Calculations on stannous sulfate (100) (space group Pnma) (top layer O (out of SO), then S (out of SO) and 2 O) with r2SCAN+rVV10 yield a vertical relaxation of surface oxygen (negative towards the centre of the slab) of -0.18 Å.

With DFT-r2SCAN, we obtain for RhSiTe (001) (space group P2₁/c) (top layer Te, then Si) a vertical relaxation of surface tellurium (negative towards the centre of the slab) of 0.08 Å.

Calculations on GaGd₃O₆ (010) (space group Cmc2₁) (top layer 2 O, then O and 3 Gd) with DFT-r2SCAN yield a vertical relaxation of surface oxygen (negative towards the centre of the slab) of -0.42 Å.

With r2SCAN+rVV10, we obtain for V₃P₄S₁₂ (101) (space group C2) (top layer 2 P, then 2 S) a vertical relaxation of surface phosphorus (negative towards the centre of the slab) of 0.35 Å.

With r2SCAN+U, we obtain for the (110) surface of Mn2TiO4 (space group P4322) (ending in half a plane of Mn over O) a vertical relaxation of surface manganese (negative towards the centre of the slab) of -0.75 Å.

Calculations on scandium carbodiimide (101̄1) (space group R3̄c) (top layer CN₂, then N) with DFT-r2SCAN yield a vertical relaxation of surface carbon (negative towards the centre of the slab) of 0.03 Å.

Calculations on the (001) surface of Sc2ZrN (space group Immm) (ending in Sc over ZrN) with DFT-r2SCAN yield a vertical relaxation of surface scandium (negative towards the centre of the slab) of -0.06 Å.

Calculations on Ir₂Ni (001) (space group Immm) (top layer half a plane of Ni, then Ir) with DFT-r2SCAN yield a vertical relaxation of surface nickel (negative towards the centre of the slab) of -0.18 Å.

With DFT-r2SCAN, we obtain for TiO(SO₄)·H₂O (101) (space group P2₁2₁2₁) (top layer half a plane of O, then 2 O and O) a vertical relaxation of surface oxygen (negative towards the centre of the slab) of -0.22 Å.

With DFT-r2SCAN, we obtain for PdCaSi (001) (space group P2₁/c) (top layer Si, then Ca) a vertical relaxation of surface silicon (negative towards the centre of the slab) of -0.14 Å.

With DFT-r2SCAN, we obtain for the (10-10) surface of Cu5Si (space group P-62m) (ending in half a plane of CuSi over 2 Cu) a vertical relaxation of surface copper (negative towards the centre of the slab) of -0.10 Å and a vertical relaxation of surface silicon (negative towards the centre of the slab) of -0.24 Å.

With DFT-r2SCAN, we obtain for SrHfAs₂O₈ (001) (space group C2/m) (top layer half a plane of Sr, then O) a vertical relaxation of surface strontium (negative towards the centre of the slab) of -0.38 Å.

With r2SCAN+U, we obtain for the (001) surface of AgMgNiF6 (space group C2/c) (ending in half a plane of Ag over 3 F) a vertical relaxation of surface silver (negative towards the centre of the slab) of -0.31 Å.

Calculations on the (110) surface of Sr3W2O9 (space group C2/c) (ending in half a plane of O over O, W, SrO, half a plane of O and SrO) with DFT-r2SCAN yield a vertical relaxation of surface oxygen (negative towards the centre of the slab) of 0.31 Å.

With DFT-r2SCAN, we obtain for Ir₂La₃ (112̄6) (space group R3̄) (top layer La₃Ir, then La₃Ir₄) a vertical relaxation of surface iridium (negative towards the centre of the slab) of -0.79 Å.

Calculations on the (100) surface of Ag2SnTe2Se (space group Cmc21) (ending in Te over Ag) with r2SCAN+rVV10 yield a vertical relaxation of surface tellurium (negative towards the centre of the slab) of 0.07 Å.

Calculations on ZnNbZr₂ (001) (space group P4/mmm) (top layer half a plane of Zn, then Zr) with DFT-r2SCAN yield a vertical relaxation of surface zinc (negative towards the centre of the slab) of -0.25 Å.

With r2SCAN+rVV10, we obtain for Ca₄GeSe₅ (110) (space group I4) (top layer half a plane of GeSe, then CaSe) a vertical relaxation of surface germanium (negative towards the centre of the slab) of -0.25 Å and a vertical relaxation of surface selenium (negative towards the centre of the slab) of -0.01 Å.

With r2SCAN+rVV10, we obtain for Sm(NH₂SO₃)₃·2H₂O (011̄) (space group P1̄) (top layer O (out of HO), then H, H (out of HO) and O) a vertical relaxation of surface oxygen (negative towards the centre of the slab) of 0.02 Å.

Calculations on the (100) surface of W3Al (space group Pm-3n) (ending in half a plane of W over W2Al) with DFT-r2SCAN yield a vertical relaxation of surface tungsten (negative towards the centre of the slab) of -0.17 Å.

With r2SCAN+rVV10, we obtain for Nb₃Se₅Cl₇ (100) (space group P2₁/m) (top layer 2 Cl, then Se, Nb and Se₂Cl) a vertical relaxation of surface chlorine (negative towards the centre of the slab) of 0.04 Å.

With DFT-r2SCAN, we obtain for Sr₆YRhB₆O₁₈ (101̄1) (space group R3̄) (top layer half a plane of YO₂, then B) a vertical relaxation of surface yttrium (negative towards the centre of the slab) of -0.27 Å and a vertical relaxation of surface oxygen (negative towards the centre of the slab) of 0.33 Å.

With r2SCAN+rVV10, we obtain for the (0001) surface of InGeTe2 (space group R-3m) (ending in half a plane of Ge over Te) a vertical relaxation of surface germanium (negative towards the centre of the slab) of -0.21 Å.

Calculations on FeB-type NiY (001) (top layer NiY, then NiY) with DFT-r2SCAN yield a vertical relaxation of surface yttrium (negative towards the centre of the slab) of -0.05 Å and a vertical relaxation of surface nickel (negative towards the centre of the slab) of -0.37 Å.

With DFT-r2SCAN, we obtain for 2H delafossite copper indium oxide (101̄0) (top layer CuO₂, then 2 In) a vertical relaxation of surface copper (negative towards the centre of the slab) of -0.12 Å and a vertical relaxation of surface oxygen (negative towards the centre of the slab) of -0.03 Å.

With DFT-r2SCAN, we obtain for the (100) surface of YP5 (space group P21/m) (ending in half a plane of Y over 3 P) a vertical relaxation of surface yttrium (negative towards the centre of the slab) of -1.48 Å.

Calculations on AlAuDy (001) (space group Pnma) (top layer Dy, then Au) with DFT-r2SCAN yield a vertical relaxation of surface dysprosium (negative towards the centre of the slab) of -0.18 Å.

With DFT-r2SCAN, we obtain for BiLa₃O₇ (001) (space group Cmcm) (top layer half a plane of LaBi, then 2 O) a vertical relaxation of surface lanthanum (negative towards the centre of the slab) of -0.39 Å and a vertical relaxation of surface bismuth (negative towards the centre of the slab) of 0.12 Å.

With DFT-r2SCAN, we obtain for cubic perovskite strontium metasilicate (210) (top layer half a plane of SrO, then SiO₂) a vertical relaxation of surface strontium (negative towards the centre of the slab) of 0.02 Å and a vertical relaxation of surface oxygen (negative towards the centre of the slab) of 0.05 Å.

With r2SCAN+rVV10, we obtain for GdRbS₂ (101̄1) (space group R3̄m) (top layer half a plane of Rb, then S) a vertical relaxation of surface rubidium (negative towards the centre of the slab) of 0.19 Å.

With DFT-r2SCAN, we obtain for cubic perovskite strontium stannate (210) (top layer half a plane of SrO, then SnO₂) a vertical relaxation of surface strontium (negative towards the centre of the slab) of -0.22 Å and a vertical relaxation of surface oxygen (negative towards the centre of the slab) of -0.18 Å.

Calculations on V₃ZnO₈ (110) (space group Iba2) (top layer O, then O and 2 O) with r2SCAN+U yield a vertical relaxation of surface oxygen (negative towards the centre of the slab) of -0.17 Å.